Calculated properties

With r²SCAN, we obtain for La₂Cu₄Al₃Sn (space group P4̄m2, No. 115) an enthalpy of formation of -0.42 eV atom⁻¹.
Calculations on K₂Ca₂NpO₆ (space group C2/m, No. 12) with r²SCAN yield an absolute value of the spin moment μS at the Np site (SOC included) of 0.95 Bohr magnetons and a net spin moment with SOC of 0.95 μB per formula unit.
Calculations on LiPdCd (space group P3m1, No. 156) with r²SCAN yield a first-neighbor distance r(Li–Pd) of 2.56 Å and a first-neighbor distance r(Li–Cd) of 2.77 Å.
With r²SCAN, we obtain for Cu₃Ga₇ (space group Im3̄m, No. 229) a C11 of 119 GPa, a C12 of 70.2 GPa and a C44 of 28.4 GPa.
Calculations on KCdPuTe₃ (space group Cmcm, No. 63) with r²SCAN+rVV10 shifted to the HSE06 gap yield an a-axis refractive index at 589 nm of 3.01, a nb(589 nm) of 2.60 and a refractive index along the c axis at 589 nm of 2.92.
Calculations on IrCuZn₄ (space group Cmcm, No. 63) with r²SCAN yield a D(EF) of 0.22 per eV per atom.
Calculations on Y4AlSi4 (space group C2/m) with r²SCAN yield an avg. Bader vol. (Y) of 16.5 Å³, an avg. Bader vol. (Al) of 16.5 Å³ and an avg. Bader vol. (Si) of 26.6 Å³.
Calculations on SrAcCuO₄ (space group Cmcm, No. 63) with r²SCAN yield an enthalpy of formation of -2.48 eV atom⁻¹.